Formula; System; Functional; Remark; Result
OH-terminated anatase TiO2(001) with 4.7 terminal OH groups per nm²; reaction OH* + CF3COOH → O2CCF3* + H2O (surface group's replacement), surface cell area 1.28 nm²; rev-vdW-DF2//r2SCAN+rVV10; "not checked against measurements; a higher saddle may lie on the way; the saddle covers only a later part of the step"; "activation barrier (from the adsorbed state) 0.23 eV; transition-state energy (relative to the separated reactants) -0.59 eV; reverse barrier (from the adsorbed products) 0.01 eV; overall barrier (largest rise from any state to a later one, desorption included) 0.88 eV"
P + Y system (two neutral atoms in free space); lowest-energy state found, classical scattering from the repulsive branch, as a function of c.m. collision energy; scalar-relativistic MP2; "not checked against measurements; less sure, as one determinant describes the pair poorly"; "momentum-transfer cross section (at 100 eV) 3.98 Å²; momentum-transfer cross section (at 300 eV) 2.35 Å²; momentum-transfer cross section (at 1000 eV) 1.11 Å²; momentum-transfer cross section (at 3000 eV) 0.528 Å²"
a-AlF3; reaction Al* + F* + HCl(g) → AlCl* + HF(g) at a top Al atom (originally bonded to 5 F), surface unit cell of 1.39 nm²; ωB97M-V//r2SCAN+rVV10; "not checked against measurements; one site of one small amorphous model"; reaction energy of the ligand's uptake 0.30 eV
a-SiO2 slab with 4.1 surface OH per nm²; "dichlorobis(cyclopentadienyl)hafnium adsorbed on a full inhibitor layer of (dimethylamino)trimethylsilane (bound by SiMe3(NMe2) + H* → SiC3H9* + C2H7N; 2.8 per nm²), 1.45 nm² periodic slab, gas held at 10 Pa"; transition-state theory on rev-vdW-DF2//r2SCAN+rVV10; "not checked against measurements; one patch of a glass that a learned potential made; the slab has a lower form; with estimated vibrations"; log10 of the equilibrium fractional coverage by the intact molecule, ignoring reactions (250 °C) -9.3